ordered NiGe0.5Si0.5 (No. 26), (010) surface plane, 11.2-Å-thick slab by DFT (PBEsol) -> surface energy per unit area 2.2 J m⁻²